Q: What does r2SCAN+rVV10//rev-vdW-DF2 give for COOH adsorbed on Ru(10-15) precovered with 1.8 PhEt per nm² (1.69 nm² cell, PhEt: ethylbenzene) (remark: the same calculation in rev-vdW-DF2 missed its lab check on clean surfaces; the clean surface's cell may differ in width)?
A: The ΔE$_{ads}$ relative to the clean surface (positive = weaker adsorption) is 0.03 eV.